Simulation summary

When the reaction O-H* + O-Cu(hfac)* → (O)2Cu* + Hhfac (later ligand exchange; following O-H* + Cu(hfac)2 → O-Cu(hfac)* + Hhfac; the grafted Cu is bonded to one O and one OH of the surface) on amorphous SiO$_{2}$ with 4.1 OH/nm² (surface cell area 1.45 nm²) is calculated with transition-state theory on RPBE//r²SCAN+rVV10 (remark: r2SCAN+rVV10 missed its lab check on barriers; a higher saddle may lie on the way; a lower path may exist; may be largely strain; one patch of a glass that a learned potential made), the base-10 logarithm of the barrier-crossing rate constant in s⁻¹ at 100 °C is -8.6, the base-10 logarithm of the barrier-crossing rate constant in s⁻¹ at 200 °C is -4.1, the base-10 logarithm of the barrier-crossing rate constant in s⁻¹ at 300 °C is -1.2 and the base-10 logarithm of the barrier-crossing rate constant in s⁻¹ at 400 °C is 0.9. When the reaction O-H* + O-SiH(NMe2)2* → (O)2SiH(NMe2)* + HNMe2 (later ligand exchange; following O-H* + SiH(NMe2)3 → O-SiH(NMe2)2* + HNMe2; the grafted Si is bonded to one O of the surface) on (OH + H)/Si(100)-(2×1) at one pair per dimer with all OH along the same edge of the row (1.18 nm² surface cell) is calculated with transition-state theory on RPBE//r²SCAN+rVV10 (remark: r2SCAN+rVV10 missed its lab check on barriers; may be largely strain), the common logarithm of the barrier-crossing rate coefficient in s⁻¹ at 100 °C is 0.8, the common logarithm of the barrier-crossing rate coefficient in s⁻¹ at 200 °C is 3.4, the common logarithm of the barrier-crossing rate coefficient in s⁻¹ at 300 °C is 5.1 and the common logarithm of the barrier-crossing rate coefficient in s⁻¹ at 400 °C is 6.3.